{"formula": "4H-SiC", "sg": "P6₃mc, #186", "case": "vacancy-As pair (VSi–AsSi)", "xc": "DFT (r2SCAN)", "remark": "As_Si–v_Si can rearrange into a lower defect; v_Si(-4) may not be converged; v_Si can rearrange into a lower defect", "binding energy of the complex ((As_Si-V_Si)[3−] formed from As_Si[+] + V_Si[4−], positive means attraction) [eV]": 1.82}
{"formula": "zinc-blende InP", "case": "H-Se pair (Hᵢ–Se_P)", "xc": "hybrid DFT (HSE06)", "binding energy of the complex (p-type limit, E_F = E_v, positive means attraction) [eV]": -0.41, "binding energy of the complex (E_F = E_v + E_g/2, positive means attraction) [eV]": -0.41, "binding energy of the complex (n-type limit, E_F = E_c, positive means attraction) [eV]": 0.59, "binding energy of the complex (neutral defects, positive means attraction) [eV]": 0.65}
{"formula": "quartz (SiO₂)", "sg": "P3₂21, #154", "case": "vacancy-F pair (VSi–FO)", "xc": "hybrid DFT (HSE06)", "remark": "v_Si(-3) may not be converged", "binding energy of the complex ((F_O-V_Si)[2−] formed from F_O[+] + V_Si[3−], positive means attraction) [eV]": 5.95}
{"formula": "m-HfO₂", "case": "Sc-Ca pair (ScHf–CaHf)", "xc": "DFT (r2SCAN)", "remark": "the host may rearrange around Ca_Hf–Sc_Hf(-1); the host may rearrange around Ca_Hf(0)", "binding energy of the complex ((Ca_Hf-Sc_Hf)[−] formed from Ca_Hf[0] + Sc_Hf[−], positive means attraction) [eV]": 0.49}